First-principles data

third transition state for Si–N bond breaking in silicon nitride wet etching by aqueous H3PO4 (cluster model Si(OH)3-NHSiF3), 3 further explicit waters, etchant at 1 mol/L, associative path; at this point: H transfer by ωB97M-V/SMD//B3LYP-D4 -> Si-N Wiberg bond order (bond to the leaving group) 0.48, intrinsic atomic orbital charge on the central Si 1.86 e, intrinsic atomic orbital charge on the leaving N -1.10 e
intermediate in the aqueous cleavage of the Si-N bond of Si(OH)2-NH in the ring Si(OH)2NH(SiH2NH)3 (a cluster model of silicon nitride) by HF with H3O⁺, 3 further explicit waters, etchant at 1 mol/L, its parts already together, associative path; at this point: adduct by ωB97M-V/SMD//B3LYP-D4 -> Si-N Wiberg bond order (bond to the leaving group) 0.51, intrinsic atomic orbital charge on the central Si 1.86 e, intrinsic atomic orbital charge on the leaving N -0.97 e, Si-F Wiberg bond order (new bond) 0.48
second intermediate in the aqueous cleavage of the Si-N bond of Si(OH)2-NH in the ring Si(OH)2NH(SiH2NH)2 (a cluster model of silicon nitride) by H3PO4, 3 further explicit waters, etchant at 1 mol/L, associative path; at this point: adduct by ωB97M-V/SMD//B3LYP-D4 -> Si-N Wiberg bond order (bond to the leaving group) 0.40, intrinsic atomic orbital charge on the central Si 1.80 e, intrinsic atomic orbital charge on the leaving N -0.95 e
third intermediate in the aqueous cleavage of the Si-N bond of Si(NH2)3-N(SiH3)2 (a cluster model of silicon nitride) by H2SO4, 3 further explicit waters, etchant at 1 mol/L, its parts already together, associative path; at this point: adduct by ωB97M-V/SMD//B3LYP-D4 -> Si-N Wiberg bond order (bond to the leaving group) 0.74, intrinsic atomic orbital charge on the central Si 1.76 e, intrinsic atomic orbital charge on the leaving N -1.34 e, Si-O Wiberg bond order (new bond) 0.82
first transition state in the aqueous cleavage of the Si-N bond of Si(OH)2-NH in the ring Si(OH)2NH(SiH2NH) (a cluster model of silicon nitride) by acid hydrolysis with H3O⁺, 3 further explicit waters, etchant at 1 mol/L, associative path; at this point: Si-O forms by ωB97M-V/SMD//B3LYP-D4 -> Si-N Wiberg bond order (bond to the leaving group) 0.79, intrinsic atomic orbital charge on the central Si 1.85 e, intrinsic atomic orbital charge on the leaving N -1.19 e, Si-O Wiberg bond order (forming bond) 0.12
third intermediate in the aqueous cleavage of the Si-N bond of Si(NH2)2(OH)-NHSiH3 (a cluster model of silicon nitride) by acetic acid, 3 further explicit waters, etchant at 1 mol/L, associative path; at this point: adduct by ωB97M-V/SMD//B3LYP-D4 -> Si-N Wiberg bond order (bond to the leaving group) 0.77, intrinsic atomic orbital charge on the central Si 1.79 e, intrinsic atomic orbital charge on the leaving N -1.19 e
third transition state in the aqueous cleavage of the Si-N bond of Si(OSiH3)2(OH)-NHSiH3 (a cluster model of silicon oxynitride) by F⁻, 3 further explicit waters, etchant at 1 mol/L, associative path; at this point: H transfer by ωB97M-V/SMD//B3LYP-D4 -> Si-N Wiberg bond order (bond to the leaving group) 0.38, intrinsic atomic orbital charge on the central Si 1.87 e, intrinsic atomic orbital charge on the leaving N -0.95 e
first intermediate in the aqueous cleavage of the Si-N bond of Si(NHSiH3)(OSiH3)(OH)-NHSiH3 (a cluster model of silicon oxynitride) by HF, 3 further explicit waters, etchant at 1 mol/L, associative path; at this point: adduct by ωB97M-V/SMD//B3LYP-D4 -> Si-N Wiberg bond order (bond to the leaving group) 0.78, intrinsic atomic orbital charge on the central Si 1.83 e, intrinsic atomic orbital charge on the leaving N -1.18 e, Si-F Wiberg bond order (new bond) 0.46
first Si-N cleavage intermediate (silicon nitride cluster model Si(NH2)2F-NHSiH3, etching species OH⁻, aqueous), 2 further explicit waters, etchant at 1 mol/L, associative path; at this point: adduct by ωB97M-V/SMD//B3LYP-D4 -> Si-N Wiberg bond order (bond to the leaving group) 0.72, intrinsic atomic orbital charge on the central Si 1.79 e, intrinsic atomic orbital charge on the leaving N -1.19 e, Si-O Wiberg bond order (new bond) 0.56
second intermediate in the aqueous cleavage of the Si-N bond of Si(NH2)2(OH)-NHSiH3 (a cluster model of silicon nitride) by acid hydrolysis with H3O⁺, no further explicit waters, etchant at 1 mol/L, associative path; at this point: adduct by ωB97M-V/SMD//B3LYP-D4 -> Si-N Wiberg bond order (bond to the leaving group) 0.44, intrinsic atomic orbital charge on the central Si 1.79 e, intrinsic atomic orbital charge on the leaving N -0.93 e
fifth transition state in the aqueous cleavage of the Si-N bond of Si(SiH3)(NH2)2-NHSiH3 (a cluster model of silicon-rich nitride) by HF, 3 further explicit waters, etchant at 1 mol/L, associative path; at this point: H transfer by ωB97M-V/SMD//B3LYP-D4 -> Si-N Wiberg bond order (bond to the leaving group) 0.42, intrinsic atomic orbital charge on the central Si 1.47 e, intrinsic atomic orbital charge on the leaving N -0.94 e
TS2 (Si–N bond cleavage, SiCN model cluster Si(OH)3-NHCH3, aqueous F⁻ etchant), 3 further explicit waters, etchant at 1 mol/L, associative path; at this point: H transfer by ωB97M-V/SMD//B3LYP-D4 -> Si-N Wiberg bond order (bond to the leaving group) 0.55, intrinsic atomic orbital charge on the central Si 1.87 e, intrinsic atomic orbital charge on the leaving N -0.76 e
fifth intermediate in the aqueous cleavage of the Si-N bond of Si(NH2)2F-NHSiH3 (a cluster model of silicon nitride) by acid hydrolysis with H3O⁺, 6 further explicit waters, etchant at 1 mol/L, associative path; at this point: adduct by ωB97M-V/SMD//B3LYP-D4 -> Si-N Wiberg bond order (bond to the leaving group) 0.62, intrinsic atomic orbital charge on the central Si 1.80 e, intrinsic atomic orbital charge on the leaving N -1.16 e
fourth transition state in the aqueous cleavage of the Si-N bond of Si(NH2)2F-NHSiH3 (a cluster model of silicon nitride) by acid hydrolysis with H3O⁺, 3 further explicit waters, etchant at 1 mol/L, associative path; at this point: Si-O forms by ωB97M-V/SMD//B3LYP-D4 -> Si-N Wiberg bond order (bond to the leaving group) 0.76, intrinsic atomic orbital charge on the central Si 1.86 e, intrinsic atomic orbital charge on the leaving N -1.21 e, Si-O Wiberg bond order (forming bond) 0.06
second TS of Si-N bond scission by HF in aqueous solution (Si(NHSiH3)(NH2)2-NH2 cluster model of silicon nitride), 3 further explicit waters, etchant at 1 mol/L, associative path; at this point: Si-N breaks by ωB97M-V/SMD//B3LYP-D4 -> Si-N Wiberg bond order (bond to the leaving group) 0.08, intrinsic atomic orbital charge on the central Si 1.84 e, intrinsic atomic orbital charge on the leaving N -0.86 e
the third transition state in the aqueous cleavage of the Si-N bond of Si(OSiH3)2(NH2)-NHSiH3 (a cluster model of silicon oxynitride) by OH⁻, 3 further explicit waters, etchant at 1 mol/L, associative path; at this point: Si-N breaks by ωB97M-V/SMD//B3LYP-D4 -> Si-N Wiberg bond order (bond to the leaving group) 0.19, intrinsic atomic orbital charge on the central Si 1.83 e, intrinsic atomic orbital charge on the leaving N -0.99 e
second intermediate (IM2) in the aqueous-phase, H3PO4-promoted hydrolysis of the Si-N bond of silicon nitride modeled as the cluster Si(NHSiH3)(NH2)2-NH2, 3 further explicit waters, etchant at 1 mol/L, associative path; at this point: adduct by ωB97M-V/SMD//B3LYP-D4 -> Si-N Wiberg bond order (bond to the leaving group) 0.46, intrinsic atomic orbital charge on the central Si 1.74 e, intrinsic atomic orbital charge on the leaving N -0.77 e, Si-O Wiberg bond order (new bond) 0.70
first intermediate in the aqueous cleavage of the Si-N bond of Si(NH2)2(OH)-NHSiH3 (a cluster model of silicon nitride) by water, 3 further explicit waters, in pure water, associative path; at this point: adduct by ωB97M-V/SMD//B3LYP-D4 -> Si-N Wiberg bond order (bond to the leaving group) 0.72, intrinsic atomic orbital charge on the central Si 1.73 e, intrinsic atomic orbital charge on the leaving N -1.19 e
the third intermediate in the aqueous cleavage of the Si-N bond of Si(NH2)3-NHSiH3 (a cluster model of silicon nitride) by water (helped by F⁻), 3 further explicit waters, etchant at 1 mol/L, associative path; at this point: adduct by ωB97M-V/SMD//B3LYP-D4 -> Si-N Wiberg bond order (bond to the leaving group) 0.38, intrinsic atomic orbital charge on the central Si 1.70 e, intrinsic atomic orbital charge on the leaving N -0.95 e, Si-O Wiberg bond order (new bond) 0.89
the intermediate in the aqueous cleavage of the Si-N bond of Si(NHSiH3)3-NH2 (a cluster model of silicon nitride) by HF, 3 further explicit waters, etchant at 1 mol/L, associative path; at this point: adduct by ωB97M-V/SMD//B3LYP-D4 -> Si-N Wiberg bond order (bond to the leaving group) 0.44, intrinsic atomic orbital charge on the central Si 1.74 e, intrinsic atomic orbital charge on the leaving N -0.77 e, Si-F Wiberg bond order (new bond) 0.43
second intermediate in the aqueous cleavage of the Si-N bond of Si(NHSiH3)2F-NHSiH3 (a cluster model of silicon nitride) by water (helped by NH4⁺), 3 further explicit waters, etchant at 1 mol/L, associative path; at this point: adduct by ωB97M-V/SMD//B3LYP-D4 -> Si-N Wiberg bond order (bond to the leaving group) 0.51, intrinsic atomic orbital charge on the central Si 1.79 e, intrinsic atomic orbital charge on the leaving N -0.93 e, Si-O Wiberg bond order (new bond) 0.44
fourth transition state in the aqueous cleavage of the Si-N bond of Si(NH2)2F-NH2 (a cluster model of silicon nitride) by water (helped by H3PO4), 3 further explicit waters, etchant at 1 mol/L, associative path; at this point: Si-O forms and H transfer by ωB97M-V/SMD//B3LYP-D4 -> Si-N Wiberg bond order (bond to the leaving group) 0.55, intrinsic atomic orbital charge on the central Si 1.87 e, intrinsic atomic orbital charge on the leaving N -0.78 e, Si-O Wiberg bond order (forming bond) 0.10
the first intermediate in the aqueous cleavage of the Si-N bond of Si(NHSiH3)2(OH)-NHSiH3 (a cluster model of silicon nitride) by H2PO4⁻, 3 further explicit waters, etchant at 1 mol/L, associative path; at this point: adduct by ωB97M-V/SMD//B3LYP-D4 -> Si-N Wiberg bond order (bond to the leaving group) 0.72, intrinsic atomic orbital charge on the central Si 1.74 e, intrinsic atomic orbital charge on the leaving N -1.16 e
first transition state in the aqueous cleavage of the Si-N bond of Si(NH2)2F-NHSiH3 (a cluster model of silicon nitride) by water, 4 further explicit waters, in pure water, associative path; at this point: Si-O forms by ωB97M-V/SMD//B3LYP-D4 -> Si-N Wiberg bond order (bond to the leaving group) 0.78, intrinsic atomic orbital charge on the central Si 1.83 e, intrinsic atomic orbital charge on the leaving N -1.19 e, Si-O Wiberg bond order (forming bond) 0.14
intermediate in the aqueous cleavage of the Si-N bond of Si(NH2)2F-N(SiH3)2 (a cluster model of silicon nitride) by OH⁻, 3 further explicit waters, etchant at 1 mol/L, associative path; at this point: adduct by ωB97M-V/SMD//B3LYP-D4 -> Si-N Wiberg bond order (bond to the leaving group) 0.66, intrinsic atomic orbital charge on the central Si 1.78 e, intrinsic atomic orbital charge on the leaving N -1.32 e, Si-O Wiberg bond order (new bond) 0.53
the first intermediate in the aqueous cleavage of the Si-N bond of Si(NHSiH3)2F-NHSiH3 (a cluster model of silicon nitride) by H3PO4, 3 further explicit waters, etchant at 1 mol/L, associative path; at this point: adduct by ωB97M-V/SMD//B3LYP-D4 -> Si-N Wiberg bond order (bond to the leaving group) 0.72, intrinsic atomic orbital charge on the central Si 1.78 e, intrinsic atomic orbital charge on the leaving N -1.16 e, Si-O Wiberg bond order (new bond) 0.35
first intermediate in the aqueous cleavage of the Si-N bond of Si(NH2)2F-NHSiH3 (a cluster model of silicon nitride) by NH2OH (by its O), 3 further explicit waters, etchant at 1 mol/L, associative path; at this point: adduct by ωB97M-V/SMD//B3LYP-D4 -> Si-N Wiberg bond order (bond to the leaving group) 0.75, intrinsic atomic orbital charge on the central Si 1.79 e, intrinsic atomic orbital charge on the leaving N -1.19 e, Si-O Wiberg bond order (new bond) 0.38
the first transition state in the aqueous cleavage of the Si-N bond of Si(OH)3-NHSiH3 (a cluster model of silicon nitride) by F⁻, 1 further explicit water, etchant at 1 mol/L, associative path; at this point: Si-F forms by ωB97M-V/SMD//B3LYP-D4 -> Si-N Wiberg bond order (bond to the leaving group) 0.76, intrinsic atomic orbital charge on the central Si 1.87 e, intrinsic atomic orbital charge on the leaving N -1.20 e, Si-F Wiberg bond order (forming bond) 0.17
third intermediate in the aqueous cleavage of the Si-N bond of Si(NH2)2(OH)-NHSiH3 (a cluster model of silicon nitride) by water (helped by H3PO4), 3 further explicit waters, etchant at 1 mol/L, associative path; at this point: adduct by ωB97M-V/SMD//B3LYP-D4 -> Si-N Wiberg bond order (bond to the leaving group) 0.67, intrinsic atomic orbital charge on the central Si 1.75 e, intrinsic atomic orbital charge on the leaving N -1.19 e
fourth intermediate in the aqueous cleavage of the Si-N bond of Si(NH2)2F-NHSiH3 (a cluster model of silicon nitride) by H3PO4, 2 further explicit waters, etchant at 1 mol/L, associative path; at this point: adduct by ωB97M-V/SMD//B3LYP-D4 -> Si-N Wiberg bond order (bond to the leaving group) 0.64, intrinsic atomic orbital charge on the central Si 1.79 e, intrinsic atomic orbital charge on the leaving N -1.15 e
the third intermediate in the aqueous cleavage of the Si-N bond of Si(NH2)2F-NHSiH3 (a cluster model of silicon nitride) by water (helped by F⁻), 3 further explicit waters, etchant at 1 mol/L, associative path; at this point: adduct by ωB97M-V/SMD//B3LYP-D4 -> Si-N Wiberg bond order (bond to the leaving group) 0.37, intrinsic atomic orbital charge on the central Si 1.80 e, intrinsic atomic orbital charge on the leaving N -0.93 e, Si-O Wiberg bond order (new bond) 0.94
the fourth transition state in the aqueous cleavage of the Si-N bond of Si(NH2)3-NHSi(CH3)3 (a cluster model of SiCN) by HF with H3O⁺, 3 further explicit waters, etchant at 1 mol/L, its parts already together, associative path; at this point: H transfer by ωB97M-V/SMD//B3LYP-D4 -> Si-N Wiberg bond order (bond to the leaving group) 0.58, intrinsic atomic orbital charge on the central Si 1.77 e, intrinsic atomic orbital charge on the leaving N -1.01 e